r2SCAN ΔSCF on r2SCAN+rVV10 geometries predicts that an N atom (bonded to 2 C and Hf) of intact adsorbed HfCp(NMe2)3 on Mo(110)-(2×1) with 0.5 ML of O in threefold hollow sites (adsorption density 0.89 nm⁻²) (remark: not checked against measurements; at best metastable, as a reacted form is lower; the hole is probably overscreened in this small cell) has a core-level N 1s binding-energy shift (relative to N bonded to 2 C and Hf in gaseous HfCp(NMe2)3, a mean over 3 such atoms, after adding the adsorbate-free surface's work function) of 0.03 eV and a final-state (screening) part of the N 1s shift (relative to N bonded to 2 C and Hf in gaseous HfCp(NMe2)3, a mean over 3 such atoms, after adding the adsorbate-free surface's work function) of -1.47 eV.

HSE06 + one-dimensional multiphonon theory predicts that Mn on In's site in bixbyite In2O3 (Ia-3) (on the In site with 6 O neighbours at a mean 2.19 Å, net spin 3 μB at charge +1 and 4 μB at charge 0, in a metastable form at charge +1) (remark: other routes probably dominate; depends on where the coupling is taken; such values missed their lab check badly, and real capture can be far faster) has a direct multiphonon electron capture cross-section at 300 K, charge state +1 of 1.1e-17 cm², a direct multiphonon electron capture cross-section at 150 K, charge state +1 of 2.1e-17 cm², a direct multiphonon electron capture cross-section at 450 K, charge state +1 of 7e-18 cm², an electron capture coefficient Cn at 300 K by direct multiphonon capture, initial charge state +1 of 2.7e-10 cm³/s and an Eσ for electron capture near 300 K, initial charge state q = +1 of -0.03 eV.

rev-vdW-DF2 gives substitutional defect Ca_Mo in an unsupported 2H-MoS2 sheet one monolayer thick (remark: such values missed their lab check) a (0/+) thermodynamic transition level above the valence band edge of -0.10 eV, a (0/+) thermodynamic transition level below the conduction band edge of 1.83 eV, a charge-state transition energy E(+1/0) on the absolute vacuum scale of -6.26 eV, a (-/0) thermodynamic transition level above the valence band edge of 0.81 eV, a (-/0) thermodynamic transition level below the conduction band edge of 0.92 eV and a charge-state transition energy E(0/-1) on the absolute vacuum scale of -5.35 eV.

r2SCAN on HSE06 geometries predicts that a Sr(Hf)-Sr(Hf) pair in ordered Hf0.5Zr0.5O2 (Pc, #7) (polar orthorhombic phase, Hf and Zr in alternate (001) planes, charge -1, spin 1/2, about C1 symmetry, nucleus: Zr with 7 O at 2.03 to 2.38 Å, 2.11 Å from the atom with the most spin) (remark: this charge is never the stable one; the isotropic part lacks core polarization; in a test radical the isotropic part was over 25% off the all-electron value) has a ⁹¹Zr anisotropic hyperfine coupling constant b (A∥ = a + 2b) of 0.69 MHz.

rev-vdW-DF2 gives an ordered monolayer of the carboxylic acid C7H5F9O2 (R-COOH → RCOO* + ½ H2, R = 1H,1H,2H,2H-perfluorohexyl) on clean Ag(111) (remark: not checked against measurements; a small difference, which magnifies errors) an incremental reaction energy per added molecule (2.32 → 2.78 nm⁻², negative if exothermic) of -0.6 eV and an incremental reaction energy per added molecule (2.78 → 3.47 nm⁻², negative if exothermic) of -0.8 eV.

DD-r2SCAN predicts that Ir(Zr) in monoclinic zirconium oxide (P21/c, #14) (spin-polarized, total moment 1 μB at charge state -4 and 0 μB at charge state -5) (remark: it has rearranged away from the named sites; one charge is never the lowest (negative U); the host also self-traps holes; such values missed their lab check) has a vertical optical emission energy, defect to valence band, charge -5 before capture of 3.76 eV and a vertical excitation energy from the VBM to the defect level, initial charge state -4 of 5.86 eV.

TASK on r2SCAN geometries gives InN (P63mc) with C on 1.39% of the In sites (4.5×10²⁰ cm⁻³) (periodic array of neutral dopants, at the undoped r2SCAN lattice, site symmetry m, no spin-orbit coupling) (remark: not checked against measurements) an EF relative to the CB edge (undoped host, equal number of excess electrons, jellium countercharge) of 1.181 eV.

r2SCAN on HSE06 geometries gives a Li(Ga)-In(Ga) pair in alpha-gallium(III) nitride (charge -1, spin 1/2, about Cs symmetry, nucleus: N with 4 Ga at 1.95 to 1.96 Å, 2.98 Å from the atom with the most spin, mean of 2 alike) (remark: in a test radical the isotropic part was over 25% off the all-electron value) an isotropic ¹⁴N hfcc of 4.66 MHz and a ¹⁴N anisotropic hyperfine constant b (A∥ = a + 2b) of 2.77 MHz.

r2SCAN+rVV10 predicts that anatase TiO2 with 2 In for Ti and 1 Mo for Ti in 16 formula units (lowest arrangement found, stress-free, space group C2) (remark: not checked against measurements) has an effective coordination number of In of 5.9, a largest indium shift from the ideal position of 0.02 Å, an average distance from Mo to its bonded neighbors of 1.884 Å, a minimum Mo bond distance d_min of 1.846 Å, an effective coordination number of Mo of 5.5 and a largest molybdenum shift from the ideal position of 0.00 Å.

harmonic transition-state theory on optB88-vdW//rev-vdW-DF2 predicts that the reaction Hf(NH2)Br4* → Hf(HBr)(NH)Br3* on Hf/N-terminated HfN(100) (remark: the same calculation in rev-vdW-DF2 missed its lab check on barriers) has a decadic logarithm of the forward rate coefficient in s⁻¹ at 200 °C of -3.4, a decadic logarithm of the forward rate coefficient in s⁻¹ at 300 °C of -0.3, a decadic logarithm of the forward rate coefficient in s⁻¹ at 400 °C of 1.9 and a log10 kb(300 °C) in s⁻¹, backward reaction of 12.3.

r2SCAN + one-dimensional multiphonon theory with HSE06 coupling predicts that a V(Ge)-P(Ge) pair in zincblende Si0.5Ge0.5 (alloy with ordered site occupancy, spin-only moment 0 μ_B at charge state +1, 1 μ_B at charge state 0, higher-energy metastable configuration at charge state 0) (remark: the same atoms are lower as another defect; such values missed their lab check badly, and real capture can be far faster) has a direct non-radiative multiphonon capture cross-section for holes at 300 K, defect initially in charge state 0 of 1.1e-14 cm².

r2SCAN+rVV10 with PBEsol's Born charges and ε∞ gives rutile TiO2 with 1 Ti replaced by Lu and 1 by Ta in a supercell of 16 formula units (lowest-energy config. found, zero-stress cell, s.g. Cm, ideal-rutile axes a ≤ b, monodomain, const. strain, 0 K) (remark: this method missed its lab check; the rutile cell can't hold a distortion that may lower it; a very soft mode makes the permittivity uncertain along one axis; functionals disagree on how polar it is; the cell is polar, so this may be a frozen ferroelectric's response; undoped rutile TiO2 comes out much too soft) an average static dielectric constant of 407, an εa(0) of 369, a static dielectric constant along b of 369 and a c-axis static κ of 484.

PBE0-D3(BJ) on r2SCAN+rVV10 geometries gives the reaction Si-O + CH3OH → Si-OCH3 + H-O of one molecule with one Si-O bond in organosilica glass (SiCOH) with Si:CH3 = 3:1 (model composition Si30C10O55H30) (one typical bond, r = 1.64 Å, θ(Si–O–Si) = 132°, nearest neighbors of attacked Si: 3 O and 1 C, of leaving O: 2 Si) (remark: the glass is a bond-switching model) a theoretical E_LUMO − E_HOMO at Γ for the starting cell without the molecule of 7.95 eV, a theoretical zone-center band gap of the supercell with the intact molecule next to the reaction site of 7.28 eV, a theoretical zone-centre energy gap of the cell at the reaction's saddle point of 7.26 eV and a theoretical band gap Eg of the simulation cell (Γ point, product) of 7.91 eV.

HSE06 gives a Si atom (bonded to 3 Si at 2.36 to 2.50 Å; 2.1 Å from the defect's centre; 8.2 Å into the Si from the other interface) at a Si vacancy (charge 0; 9.3 Å into the Si from the interface) in a stack of Si(001) with an overlayer of Si3N4 (remark: one small model of the interface) a q_IAO(Si) in the ground state of -0.02 e.

HSE06-D3//r2SCAN+rVV10 gives W(CO)6 on amorphous HfO2 bearing 6.7 nm⁻² F (non-dissociative adsorption, θ = 0.84 nm⁻²) (remark: not checked against measurements; one small patch, and a learned potential made the glass; the surface is metastable, as it has a lower form) an E_ads (negative for stable adsorption) of -1.03 eV.

ωB97X-D3(BJ) gives an intermediate of the gas-phase ligand exchange Rh(C2H4)2(acac) + AlCl3 → Rh(C2H4)2Cl + Al(acac)Cl2 (singlet, with both the old and the new bonds; acac: acetylacetonate) a distance between the Rh and O atoms whose bond is broken in the reaction of 2.18 Å, a Mayer bond order of the Rh–O bond broken in the reaction of 0.11, a distance between the Al and Cl atoms whose bond is broken in the reaction of 2.41 Å, a Mayer bond order of the Al–Cl bond broken in the reaction of 0.50, a Rh-Cl bond distance (bond that forms during the reaction) of 2.36 Å and a Rh-Cl Mayer bond order (bond formed by the reaction) of 0.62.